First-principles data

formula & case & functional & remark & result \\
\hline
amorphous SiO2 with 4.1 OH per nm² & etch step (*O)2SiF2 + HF(g) + NH3(g) → (*O)SiF3 + *OH + NH3(g) (HF breaking the Si-O back bond, with NH3 as the proton's relay; once the site has reacted with 1 HF), at a site where one Si atom starts bonded to F at 1.57, F at 1.57, O at 1.61, O at 1.61 Å, 1.45 nm² cell & HSE06-D3(BJ)//r²SCAN+rVV10 & not checked against measurements; a proton is already shared or passed in the adsorbed state; one patch of a glass that a learned potential made; one site of one small amorphous model; the surface is metastable, as it has a lower form & co-adsorption energy of both molecules before reaction (negative if bound) -1.55 eV \\
β-Si3N4(0001) with 6.0 NH2 and 6.0 NH per nm² & etch step (*N)ZrF3 + HF(g) + H2O(g) → *NH + H2O(g) + ZrF4(g) (HF breaking the last Zr-N back bond, with H2O as the proton's relay; once the site has reacted with 2 HF; Zr in place of the reacting Si atom; the site also has a dative bond to *NH2), 1.50 nm² cell & rev-vdW-DF2//r²SCAN+rVV10 & not checked against measurements & co-adsorption energy of both molecules before reaction (negative if bound) -1.47 eV; reaction energy (from the separated reactants to the separated products) 0.17 eV; reaction energy (from the separated reactants to the adsorbed products, before desorption) -1.99 eV; desorption energy of both gaseous products 2.16 eV \\